Q: What does r2SCAN+rVV10 + harmonic transition-state theory on rescaled r2SCAN geometries and vibrations give for P migration by the interstitial mechanism in Ni3Si (space group Pm-3m) (on the way P takes a site of Ni and pushes that atom out, under 1 bar of P2, as if the solution stayed dilute and no compound formed) (remark: not checked against measurements; the small cell strains the interstitial, raising its energy; the small cell strains the saddle, raising its energy; one saddle of the network is mostly a move of host atoms, with an assumed prefactor; one hop wasn't confirmed by a DFT saddle, so a barrier may be higher)?
A: The log10 of the permeability in atoms/(m s) (100 °C) is -16.4, the log10 of the permeability in atoms/(m s) (400 °C) is -1.3 and the log10 of the permeability in atoms/(m s) (800 °C) is 5.7.

Q: What does PBEsol + harmonic transition-state theory on rescaled r2SCAN geometries and vibrations give for F diffusing interstitially in TiC (space group Fm3̄m) (F_C at rest (C ejected), p(HF) = p(H₂) = 1 bar, infinite dilution, compound formation suppressed) (remark: not checked against measurements; one saddle of the network is mostly a move of host atoms, with an assumed prefactor; a lower path may have been missed)?
A: The log10 of the permeability in atoms/(m s) (100 °C) is -66.0, the log10 of the permeability in atoms/(m s) (400 °C) is -28.0 and the log10 of the permeability in atoms/(m s) (800 °C) is -10.4.

Task: estimate the r2SCAN + harmonic transition-state theory result for N diffusing interstitially in RuO₂ (space group P4₂/mnm) (N_O at rest (O ejected), p(NH₃) = p(H₂) = 1 bar, infinite dilution, compound formation suppressed) (remark: not checked against measurements; run without spin, though r2SCAN would give the crystal moments).
Answer: log10 of the permeability in atoms/(m s) (100 °C) -56.7, log10 of the permeability in atoms/(m s) (400 °C) -20.7 and log10 of the permeability in atoms/(m s) (800 °C) -3.7

Task: estimate the r2SCAN+rVV10 + harmonic transition-state theory on rescaled r2SCAN geometries and vibrations result for S diffusing interstitially in ZrN (space group Fm3̄m) (S replacing N at rest, the N atom kicked out, gas reference S₂ at 1 bar, dilute, no compounds formed) (remark: not checked against measurements; the lowest interstitial has a host atom off its site, which may take a high barrier to reach; in the undisturbed crystal it would dissolve less, bind to vacancies much more strongly and perhaps move faster; the small cell strains the interstitial, raising its energy; the small cell strains the saddle, raising its energy; a lower path may have been missed).
Answer: log10 of the permeability in atoms/(m s) (100 °C) -88.3, log10 of the permeability in atoms/(m s) (400 °C) -41.2 and log10 of the permeability in atoms/(m s) (800 °C) -19.4

Q: What does PBEsol + harmonic transition-state theory on rescaled r2SCAN geometries and vibrations give for Ar migration by the interstitial mechanism in HfN (space group Fm-3m) (at rest Ar takes a site of N and pushes that atom out, under 1 bar of Ar, as if the solution stayed dilute and no compound formed) (remark: not checked against measurements; the small cell strains the interstitial, raising its energy; the small cell strains the saddle, raising its energy; one saddle of the network is mostly a move of host atoms, with an assumed prefactor)?
A: The log10 of the permeability in atoms/(m s) (100 °C) is -191.7, the log10 of the permeability in atoms/(m s) (400 °C) is -99.5 and the log10 of the permeability in atoms/(m s) (800 °C) is -56.7.

Task: estimate the PBEsol + harmonic transition-state theory on rescaled r2SCAN geometries and vibrations result for Br diffusing interstitially in VSi₂ (space group P6₂22) (resting configuration: Br substituting for Si, displaced Si atom pushed off its site, maximum-diffusivity direction within the (001) plane, P_HBr = P_H₂ = 1 bar, dilute solution assumed, no compound formed) (remark: not checked against measurements; the lowest interstitial has a host atom off its site, which may take a high barrier to reach; in the undisturbed crystal it would dissolve less, bind to vacancies much more strongly and perhaps move faster; the small cell strains the saddle, raising its energy).
Answer: log10 of the permeability in atoms/(m s) (100 °C) -113.8, log10 of the permeability in atoms/(m s) (400 °C) -56.0 and log10 of the permeability in atoms/(m s) (800 °C) -29.1